Computed values

rev-vdW-DF2 run on cubic Nb₆AlAs (Pm3̄), P replacing As, 1 in 4 finished: electronic density of states near the Fermi level (within about 0.4 eV) = 0.961 states/eV per atom
LDA run on Ti4C2Te3Se (Amm2) (remark: doubtful: it includes the strain energy of another functional's geometry) finished: ΔE_f = -0.49 eV per atom